Computed values

Ba2TiGeO6 (P4/mmm)
functional: r²SCAN
lowest photon energy hν with α ≥ 10 μm⁻¹: 3.351 eV
reflectance R at λ = 589 nm: 17.57 %
n at 589 nm: 2.443
absorption index k at 589 nm: 0.000
n at 193 nm: 2.054
absorption index k at 193 nm: 0.523

La2CoAg (P21/m), +1.5% uniaxial strain along [010], other dimensions held
functional: GGA-PBEsol
DOS near EF (about ±0.2 eV): 0.747 states/eV per atom